Simulation summary

Crystal, Symmetry, Theory, Total magnetic moment per atom [Bohr magnetons per atom]
Ti6Zn2CN, Fm-3m, r2SCAN meta-GGA, 0.06